Computed values

With HSE06 ΔSCF on r2SCAN+rVV10 geometries, we obtain for a Cl atom (bonded to Hf, and to Zn of the surface; one of 3 alike) of intact adsorbed HfCl4 on hydroxylated w-ZnO(0001) with a bridging OH coverage of 5.6 nm⁻² (at a coverage of 0.92/nm²) (remark: not checked against measurements; the slab has an unscreened polarization field; a bond of the surface opens) a Cl 2p3/2 core-level shift (CLS) from the line of Cl bound to Hf in gas-phase HfCl4 of -3.72 eV. Calculations on oxygen interstitial close to the amorphous Al2O3/amorphous SiO2 interface (2.0 Å from interface 1 in a-Al2O3, bonded to 3 Al for q = +2 and to 4 Al for q = -2) with TASK (remark: one site in one model; shallow levels aren't counted; includes a wider rearrangement of the stack; the defect moves or rebonds away from this site) yield a q(EF = E_VBM), a-Al2O3 of 1 e and a most stable charge state when EF lies at the CBM of a-Al2O3 of -2 e. With rev-vdW-DF2, we obtain for the reaction NiCp(NO)* → Ni(cyclo[CCHCHCHCH])(NO)* + H* on Ni-terminated δ-Ni2Si(100) (axes b < a < c) precovered with 13.4 Si per nm² (slab area 1.05 × 10⁻¹⁴ cm² per cell) (remark: this method missed its lab check on clean surfaces' barriers; an adsorbed state may be short-lived; the surface itself rearranges) an ETS − EIS, with the adsorbed reactant as initial state of 1.79 eV. With r2SCAN+rVV10, we obtain for the etch step (*Ge)2(*GeH)Ge(OH) + H2O(g) + H2O(g) → (*Ge)(*GeH)Ge(OH)2 + *GeH + H2O(g) (H2O breaking the Ge-Ge back bond, with a second H2O as the proton's relay) on Ge(100)(2×1) with two H atoms per dimer (one on each Ge) (simulation box with 1.28 nm² in-plane area) (remark: not checked against measurements) a co-adsorption energy of the two reactant molecules (negative if bound) of -1.04 eV, a reaction energy ΔEr (free reactants → free products) of 0.41 eV, an adsorbed product complex energy with respect to the isolated reactants of -0.11 eV and an energy required to desorb the volatile reaction product of 0.52 eV. Calculations on the ligand-exchange pathway from AlH2F + BH3 to AlH3 + BH2F in the gas phase with PW6B95-D3(BJ)//ωB97X-D3(BJ) (remark: not checked against measurements) yield a heat of reaction ΔH at 298 K of 34.6 kJ mol⁻¹. Calculations on wurtzite-structure AlN containing 4.17 at.% boron and 4.17 at.% lutetium relative to total cations (zero stress, one Al44B2Lu2N48 SQS supercell, coherent switching path through the planar layered-hexagonal structure) with r2SCAN+rVV10 yield a mean anion displacement between the two polarization states, relative to the cations of 1.174 Å and an effective anion charge averaged over the switching path of -2.97 e. With ωB97M-V/C-PCM//B3LYP-D4, we obtain for the aqueous cleavage of the Si-O bond of Si(NH2)3-OSiH3 (a cluster model of silicon oxynitride) by HO2⁻ (keeping its O-O bond) (3 additional explicit H₂O, etchant at 1 mol L⁻¹, associative reaction path) (remark: this method missed its lab check) a Gibbs energy ΔG at 25 °C of the third intermediate (an adduct) referenced to infinitely separated reactants of 23.7 kJ mol⁻¹, a ΔG(TS4) vs. separated reactants (Si–O cleavage, 25 °C) of 63.7 kJ mol⁻¹ and a ΔG of the product complex vs. separated reactants (25 °C) of 18.0 kJ mol⁻¹. With DFT (PBEsol), we obtain for an anatase TiO2/ZrO2 (100) superlattice (stacking 2/2, all stresses relaxed, space group P2/c, reference axes of ideal anatase) (remark: not checked against measurements) an ionic polarisation using formal charges of 0.0 μC cm⁻².